cubic H8N2ClF in F-43m, No. 216 by vdW-DF3-opt2 (remark: doubtful: the cell and its end members may not have kept one structure) -> energy of mixing from H4NF and H4NCl in the P-43m structure 41.51 meV/atom